Computed values

crystal & space group & expt. & functional & cohesive energy by diffusion Monte Carlo [eV per atom] \\
\hline
Sr2AlSbO6 & Fm-3m & - & diffusion Monte Carlo on cohesion (with LDA's fixed nodes) & 5.48 \\
SrSiO$_3$ & Pm$\bar{3}$m & - & diffusion Monte Carlo on cohesion (with LDA's fixed nodes) & 5.98 \\
Te2SeO7 & Pmn21 & - & diffusion Monte Carlo on cohesion (with LDA's fixed nodes) & 3.41 \\
Na$_6$MgCl$_8$ & Fm$\bar{3}$m & - & diffusion Monte Carlo on cohesion (with LDA's fixed nodes) & 3.42 \\
rock salt CaO & - & cohesive energy 1062 kJ/mol, or 5.503 eV per atom (heats of formation) & diffusion Monte Carlo on cohesion (with LDA's fixed nodes) & 5.49 \\
HAsO$_3$ & P$\bar{1}$ & - & diffusion Monte Carlo on cohesion (with LDA's fixed nodes) & 3.93 \\
Ba$_3$CaP$_2$Cl$_2$ & Cm & - & diffusion Monte Carlo on cohesion (with LDA's fixed nodes) & 4.08 \\
Cs$_2$B$_{12}$I$_{12}$ & R$\bar{3}$ & - & diffusion Monte Carlo on cohesion (with LDA's fixed nodes) & 3.96 \\
InF$_3$ & R$\bar{3}$c & cohesive energy 4.31 eV per atom (heats of formation) & diffusion Monte Carlo on cohesion (with LDA's fixed nodes) & 4.10 \\
α-SeO$_2$ & - & - & diffusion Monte Carlo on cohesion (with LDA's fixed nodes) & 3.30 \\
SiAsSe & C2/m & - & diffusion Monte Carlo on cohesion (with LDA's fixed nodes) & 3.63 \\
Rb2Sb4S7 & P-1 & - & diffusion Monte Carlo on cohesion (with LDA's fixed nodes) & 3.12 \\
SrCaGe & Pnma & - & diffusion Monte Carlo on cohesion (with LDA's fixed nodes) & 3.15 \\
Rb2TeBr6 & I4/m & - & diffusion Monte Carlo on cohesion (with LDA's fixed nodes) & 2.47 \\
AlSiSe$_3$ & P$\bar{3}$1m & - & diffusion Monte Carlo on cohesion (with LDA's fixed nodes) & 3.94 \\
LiB$_6$C & Amm2 & - & diffusion Monte Carlo on cohesion (with LDA's fixed nodes) & 5.94 \\
SrCu$_2$GeS$_4$ & I$\bar{4}$2m & - & diffusion Monte Carlo on cohesion (with LDA's fixed nodes) & 3.74 \\
NaScSi$_2$O$_6$ & C2/c & - & diffusion Monte Carlo on cohesion (with LDA's fixed nodes) & 6.33 \\
SrY$_2$Te$_4$ & P2/m & - & diffusion Monte Carlo on cohesion (with LDA's fixed nodes) & 4.74 \\
MgAl$_{10}$O$_{16}$ & R3m & - & diffusion Monte Carlo on cohesion (with LDA's fixed nodes) & 6.35 \\
TeCl & C2/m & - & diffusion Monte Carlo on cohesion (with LDA's fixed nodes) & 2.175 \\
YBr$_2$Cl & C2/m & - & diffusion Monte Carlo on cohesion (with LDA's fixed nodes) & 4.51 \\
Al2Si2O7 & C2/c & - & diffusion Monte Carlo on cohesion (with LDA's fixed nodes) & 6.47 \\
NaBr & P6$_3$/mmc & NaBr (NaCl structure, Fm-3m): cohesive energy 3.04 eV per atom & diffusion Monte Carlo on cohesion (with LDA's fixed nodes) & 3.06 \\
Be$_4$Te$_3$Se & P$\bar{4}$m2 & - & diffusion Monte Carlo on cohesion (with LDA's fixed nodes) & 3.539 \\
BaSrSiO$_4$ & P$\bar{3}$m1 & - & diffusion Monte Carlo on cohesion (with LDA's fixed nodes) & 5.98 \\
beta-Si$_3$N$_4$ & - & Si3N4 (α, P31c): cohesive energy 3993.2 kJ/mol & diffusion Monte Carlo on cohesion (with LDA's fixed nodes) & 6.07 \\
YScSi$_2$O$_7$ & C2 & - & diffusion Monte Carlo on cohesion (with LDA's fixed nodes) & 6.875 \\
NaCaP & F$\bar{4}$3m & - & diffusion Monte Carlo on cohesion (with LDA's fixed nodes) & 3.04 \\
CaHPO$_4$ & P1 & - & diffusion Monte Carlo on cohesion (with LDA's fixed nodes) & 5.28 \\
CsBaF$_3$ & R3c & - & diffusion Monte Carlo on cohesion (with LDA's fixed nodes) & 4.63 \\
Ba$_2$Mg$_3$H$_{10}$ & C2/m & - & diffusion Monte Carlo on cohesion (with LDA's fixed nodes) & 2.58 \\